Computed values

| Compound | Theory | Remark | Result |
|---|---|---|---|
| cubic GaP(110) on top of ilmenite-type CaSnO3(01-12) | r2SCAN+rVV10 | - | work of separation per unit area 1.23 J/m2; shortest film–substrate distance 1.91 Å; interfacial dipole shift 1.76 eV |
| In0.5Al0.5As0.625P0.375/In0.875Ga0.125As0.3125P0.6875 on InP(110) | HSE06 + spin-orbit coupling | - | conduction band offset of In0.875Ga0.125As0.3125P0.6875 with respect to In0.5Al0.5As0.625P0.375 -0.441 eV; valence band offset of In0.5Al0.5As0.625P0.375 with respect to In0.875Ga0.125As0.3125P0.6875 -0.086 eV; theoretical bandgap of In0.5Al0.5As0.625P0.375 1.596 eV; theoretical bandgap of In0.875Ga0.125As0.3125P0.6875 1.068 eV |
| orthorhombic Ru2Si(100) contact on β-In2S3(001) | r2SCAN+rVV10 with HSE06 band edges | this method failed a lab check: a barrier's change between two metals on one substrate | Schottky barrier height for electrons 0.22 eV; Schottky barrier height for holes 1.71 eV |
| HfO2 covered by V3Pd | r²SCAN | a learned potential made the glass | vacuum work function of the separated metal slab 3.922 eV; ideal work of separation with unrelaxed surfaces 2.745 J/m2 |